First-principles data

[r2SCAN+rVV10] HfCp(NMe2)3 adsorbed on bare β-Si3N4(0001), associative (non-dissociative) adsorption at 0.67 nm⁻² (remark: partly dissociated, with a bond stretched by over 18%; the surface is metastable, as it has a lower form; at best metastable, as a reacted form is lower in r2SCAN+rVV10): shortest bond from adsorbate Hf to surface N = 2.22 Å, shortest bond from adsorbate C to surface Si = 1.92 Å, shortest bond from adsorbate N to surface Si = 1.79 Å, largest change in Hf-C bond length on adsorption = 1.412 Å, largest change in Hf-N bond length on adsorption = 0.310 Å, largest change in C-C bond length on adsorption = 0.070 Å
[rev-vdW-DF2] Hf(HN(CH3)2)(N(CH3)2)CpN adsorbed on Hf/N-terminated HfN(100) (remark: some starts fell apart, so it may be short-lived): shortest bond from adsorbate Hf to surface N = 2.23 Å, shortest bond from adsorbate Hf to surface Hf = 3.02 Å, shortest bond from adsorbate N to surface Hf = 1.98 Å, shortest bond from adsorbate C to surface Hf = 2.36 Å, longest Hf-N bond length within the adsorbate = 2.44 Å, longest C-N bond length within the adsorbate = 1.48 Å